alpha-PbO, oxygen vacancy by DD-RSH-CAM (remark: further charges may be stable) → charge-state transition level (2+/0) referenced to the VBM 1.70 eV, charge-state transition level (2+/0) under the CBM 0.67 eV
Al2TeSe2 [I4_1md, no. 109], substitutional fluorine on the selenium site by DFT-HSE06 → charge-state transition level (1+/1-) referenced to the VBM 1.86 eV, charge-state transition level (1+/1-) under the CBM 1.43 eV
diamond cubic Si, substitutional gold impurity paired with a substitutional tin impurity by DFT-HSE06 → charge-state transition level (1+/0) referenced to the VBM 0.35 eV, charge-state transition level (1+/0) under the CBM 0.79 eV, charge-state transition level (0/1-) referenced to the VBM 0.74 eV, charge-state transition level (0/1-) under the CBM 0.41 eV
double perovskite Ba2InTaO6, tantalum-on-indium antisite by DFT-HSE06 → charge-state transition level (2+/1+) referenced to the VBM 4.65 eV, charge-state transition level (2+/1+) under the CBM 1.23 eV, charge-state transition level (1+/0) referenced to the VBM 4.82 eV, charge-state transition level (1+/0) under the CBM 1.06 eV, charge-state transition level (0/1-) referenced to the VBM 4.91 eV, charge-state transition level (0/1-) under the CBM 0.97 eV
GeSe2 [Fdd2, no. 43], substitutional fluorine on the selenium site, 16b site (0.06, 0.13, 0.67) by DFT-HSE06 → charge-state transition level (1+/0) referenced to the VBM 1.40 eV, charge-state transition level (1+/0) under the CBM 1.08 eV, charge-state transition level (0/1-) referenced to the VBM 1.48 eV, charge-state transition level (0/1-) under the CBM 1.00 eV
MgCd7O8 [P3m1, no. 156], oxygen vacancy, Wyck. 1b, frac. coords. 1/3 2/3 0.89 by r2SCAN with HSE06 band edges (remark: further charges may be stable; Its formation energy is below zero at every Fermi level, so either the crystal takes up this defect in bulk, or a competing phase that would limit it isn't listed) → charge-state transition level (2+/0) referenced to the VBM 1.05 eV, charge-state transition level (2+/0) under the CBM 0.41 eV
Bi4In2S9 [P-3c1, no. 165], indium vacancy by DFT-HSE06 → charge-state transition level (3+/1+) referenced to the VBM 0.45 eV, charge-state transition level (3+/1+) under the CBM 0.81 eV, charge-state transition level (1+/3-) referenced to the VBM 0.61 eV, charge-state transition level (1+/3-) under the CBM 0.65 eV
Al4SbAs3 [P-43m, no. 215], arsenic vacancy by r2SCAN+rVV10 with HSE06 band edges → charge-state transition level (1+/1-) referenced to the VBM 0.64 eV, charge-state transition level (1+/1-) under the CBM 0.72 eV
hexagonal BN, substitutional beryllium on the boron site paired with the boron vacancy by DFT-HSE06 (remark: Be_B–v_B can rearrange into a lower defect) → charge-state transition level (1-/2-) referenced to the VBM 3.12 eV, charge-state transition level (1-/2-) under the CBM 2.43 eV
Ac3Si2S8I [C2/c], Mg on Ac's site, site 8f at 0.2 0.38 0.68 by DFT-HSE06 → charge-state transition level (1+/1-) referenced to the VBM 1.09 eV, charge-state transition level (1+/1-) under the CBM 2.91 eV
ZrCuSiAs-type LaZnAsO [P4/nmm, no. 129], hydrogen interstitial defect by DFT-HSE06 → charge-state transition level (1+/1-) referenced to the VBM 0.82 eV, charge-state transition level (1+/1-) under the CBM 0.48 eV
ZnSe2O5 [Pbcn], interstitial O by DFT-HSE06 (remark: further charges may be stable) → charge-state transition level (0/2-) referenced to the VBM 2.19 eV, charge-state transition level (0/2-) under the CBM 2.21 eV